Computed values

hybrid DFT (HSE06) predicts that F on O's site next to a vacancy of Y in cubic Y2O3 (space group Ia-3) (charge -1, spin 1/2, on the Y site with 6 O at a mean 2.28 Å, about C1 symmetry, nucleus: Y with 6 O at 2.11 to 2.40 Å, 2.4 Å from the atom with the most spin) (remark: this charge is never the stable one; the isotropic part lacks core polarization) has a ⁸⁹Y principal hyperfine coupling constant (smallest in magnitude) of 3.91 MHz, a ⁸⁹Y HFC principal value (middle in magnitude) of 5.77 MHz and a largest-magnitude principal component of A(⁸⁹Y) of 6.13 MHz.